DFT results

The (10-11) facet of akimotoite (magnesium metasilicate) (R-3) (top layer O, then Si, from the bulk band edges) was studied in HSE06, where its E_vac − E_CBM equals 1.68 eV.
The (102) facet of high-temperature Ru2Ge3 (top layer a half layer of Ge, then Ge and Ge, from the bulk band edges) was studied in HSE06, where its E_vac − E_CBM equals 3.50 eV.
Within HSE06, the (100) facet of GaAl3Sb4 (gallium aluminum antimonide) (P-43m) (top layer a half layer of GaAl, then 2 Sb, from the bulk band edges) is found to have an E_vac − E_CBM of 3.81 eV.
Within r2SCAN+rVV10, the (100) facet of Cs2Bi2MnS5 (cesium bismuth manganese sulfide) (Pnma) (top layer Cs, then Cs and S, from the bulk band edges) is found to have an E_vac − E_CBM of 0.66 eV.
Within HSE06, the (110) facet of Ag2InGaSe4 (silver indium gallium selenide) (I-4) (top layer Se, then AgIn, from the bulk band edges) is found to have an E_vac − E_CBM of 4.80 eV.
Within r2SCAN+rVV10, the (001) facet of C20H28N8Na2NiO6 (P-1) (top layer N (out of CN), then a half layer of H, C (out of CN), a half layer of H, C, N (out of CN), a half layer of H, H, C, N, C (out of CN) and H, from the bulk band edges) is found to have an E_vac − E_CBM of 2.10 eV.
The (101) facet of tetragonal lanthanum vanadate (top layer La, then 2 O, from the bulk band edges) was studied in HSE06, where its E_vac − E_CBM equals 1.65 eV.
The (001) surface of Y2CoF8 (C2/m) (ending in F over 2 F, from the bulk band edges) was studied in HSE06, where its E_vac − E_CBM equals 2.54 eV.
Within HSE06, the (101) surface of La2CrN4 (Pnma) (ending in 2 N over La, from the bulk band edges) is found to have an E_vac − E_CBM of 1.94 eV.
Within r2SCAN+U, the (111) surface of spinel CoCr2O4 (Fd-3m) (ending in half a plane of Cr over Co, from the bulk band edges) is found to have an E_vac − E_CBM of 1.77 eV.
Within HSE06, the (010) surface of La3ONSe2 (C2/m) (ending in La3ONSe2 over La3ONSe2, from the bulk band edges) is found to have an E_vac − E_CBM of 1.99 eV.
The (100) facet of TlBi2Cl7 (thallium bismuth chloride) (P-1) (top layer Cl, then Tl (out of TlCl) and Cl, from the bulk band edges) was studied in HSE06, where its E_vac − E_CBM equals 3.69 eV.
Within r²SCAN, the (111) facet of spinel ZnSc2S4 (top layer a half layer of Sc, then Zn, from the bulk band edges) is found to have an E_vac − E_CBM of 3.90 eV.
Within HSE06, the (11-20) surface of GaZr2(PO4)3 (R-3c) (ending in 2 O over half a plane of O, P, half a plane of O, 2 P, 2 O and 4 O, from the bulk band edges) is found to have an E_vac − E_CBM of 5.48 eV.
The (111) facet of half-Heusler TbNiSb (F-43m) (top layer Tb, then Ni, from the bulk band edges) was studied in r²SCAN (remark: 4f levels left out), where its E_vac − E_CBM equals 2.61 eV.
Within HSE06, the (102) facet of Cu2BeSiS4 (I-42m) (top layer Cu2BeSiS4, then Cu2BeSiS4, from the bulk band edges) is found to have an E_vac − E_CBM of 3.40 eV.